HgRb2F6 in I4/mmm, #139 | r2SCAN | crystallographic density D_x: 3.59 g/cm3 | cohesive energy E_c: 2.75 eV/atom
MnLiTe2 in I4_1/amd, #141 | r2SCAN | crystallographic density D_x: 5.40 g/cm3 | cohesive energy E_c: 3.04 eV/atom | density of states at the Fermi energy: 0.204 per eV per atom
TaIr2Si in Pnma, #62 | r2SCAN | crystallographic density D_x: 16.69 g/cm3 | formation energy with respect to competing phases: 127 meV/atom | cohesive energy E_c: 7.40 eV/atom | density of states at the Fermi energy: 0.42 per eV per atom
NiV6Te in Pm-3, #200 | PBE | crystallographic density D_x: 7.33 g/cm3 | formation energy with respect to competing phases: 100 meV/atom | cohesive energy E_c: 5.00 eV/atom | density of states at the Fermi energy: 1.69 per eV per atom
Pt2HoGe in Pnma, #62 | PBE | crystallographic density D_x: 14.16 g/cm3 | formation energy with respect to competing phases: -38 meV/atom | density of states at the Fermi energy: 0.36 per eV per atom
MnMgGe in P4/nmm, #129 | PBE | crystallographic density D_x: 4.35 g/cm3 | formation energy with respect to competing phases: 188 meV/atom | cohesive energy E_c: 3.05 eV/atom | density of states at the Fermi energy: 0.16 per eV per atom
GaPtI7 in Cm, #8 | r2SCAN+D4 | crystallographic density D_x: 5.31 g/cm3 | formation energy with respect to competing phases: 122 meV/atom
Be7LiK3F18 in P-1, #2 | r2SCAN | crystallographic density D_x: 2.58 g/cm3 | formation energy with respect to competing phases: 42 meV/atom | cohesive energy E_c: 4.99 eV/atom
TiTlS2 in R3m, #160 | r2SCAN+rVV10 | crystallographic density D_x: 6.31 g/cm3 | formation energy with respect to competing phases: 9 meV/atom | cohesive energy E_c: 4.58 eV/atom | density of states at the Fermi energy: 0.59 per eV per atom
BeCoB in Cmcm, #63 | PBE | crystallographic density D_x: 5.56 g/cm3 | formation energy with respect to competing phases: 7 meV/atom | cohesive energy E_c: 5.28 eV/atom | density of states at the Fermi energy: 0.40 per eV per atom
LuLiCs2Sb2 in P-4m2, #115 | r2SCAN | crystallographic density D_x: 5.04 g/cm3 | formation energy with respect to competing phases: -34 meV/atom | cohesive energy E_c: 2.93 eV/atom
β-PdCl2 | r2SCAN+rVV10 | crystallographic density D_x: 4.30 g/cm3 | formation energy with respect to competing phases: 5 meV/atom | cohesive energy E_c: 3.06 eV/atom [expt.: PdCl2 (phase not stated): density 4 g/cm³ (291 K), cohesive energy 2.83 eV per atom (heats of formation)]
YLiSF2 in Cmcm, #63 | r2SCAN | crystallographic density D_x: 3.83 g/cm3 | formation energy with respect to competing phases: 46 meV/atom | cohesive energy E_c: 5.32 eV/atom
EuHfSbO6 in P312 | r2SCAN | crystallographic density D_x: 7.42 g/cm3 | formation energy with respect to competing phases: 76 meV/atom | cohesive energy E_c: 5.87 eV/atom
Eu2Si2O7 in C2/m | r2SCAN | crystallographic density D_x: 5.23 g/cm3 | cohesive energy E_c: 6.20 eV/atom [expt.: Eu2Si2O7 (type E (orthorhombic)): density 5.33 g/cm³ (powder, X-ray density)]
K2PtS2 in P-62m | r2SCAN+rVV10 | crystallographic density D_x: 4.56 g/cm3 | cohesive energy E_c: 3.85 eV/atom
TaScO4 in P2_12_12, #18 | r2SCAN | crystallographic density D_x: 6.87 g/cm3 | cohesive energy E_c: 7.30 eV/atom
LiIn2 in F-43m | r2SCAN | crystallographic density D_x: 5.23 g/cm3 | formation energy with respect to competing phases: 32 meV/atom | cohesive energy E_c: 2.34 eV/atom | density of states at the Fermi energy: 0.39 per eV per atom
CsCuPd2S4 in Cmmm | r2SCAN | crystallographic density D_x: 4.22 g/cm3 | formation energy with respect to competing phases: 37 meV/atom | cohesive energy E_c: 3.68 eV/atom
ThVS3 in Pnma | r2SCAN | crystallographic density D_x: 6.15 g/cm3 | cohesive energy E_c: 5.81 eV/atom
TiCsBr3 in P6_3/mmc, #194 | r2SCAN+U+rVV10 | crystallographic density D_x: 4.33 g/cm3 | formation energy with respect to competing phases: -53 meV/atom
Mn2ZnO3 in P-4m2, #115 | r2SCAN | crystallographic density D_x: 4.96 g/cm3 | formation energy with respect to competing phases: 3 meV/atom | cohesive energy E_c: 4.55 eV/atom
ReAg2Br6 in R-3, #148 | r2SCAN+rVV10 | crystallographic density D_x: 6.17 g/cm3 | formation energy with respect to competing phases: 7 meV/atom | cohesive energy E_c: 3.00 eV/atom
ReCs2Cl6 in Fm-3m, #225 | PBE | crystallographic density D_x: 3.68 g/cm3 | formation energy with respect to competing phases: -112 meV/atom | cohesive energy E_c: 3.38 eV/atom